Computed values

amorphous InGaZnO4, O atom (bonded to 1 In, 1 Ga and 1 Zn; 3.12 Å from the defect) at an O vacancy (charge 0; the missing O was bonded to 1 In and 3 Zn; nearest metals Zn at 1.6 Å, In at 1.7 Å, Zn at 1.8 Å, Zn at 2.8 Å and Zn at 3.3 Å) by HSE06 on r2SCAN geometries (remark: such values missed their lab check; a learned potential made the glass; includes a lasting rearrangement of the glass) → NQCC C_Q for ¹⁷O 3.60 MHz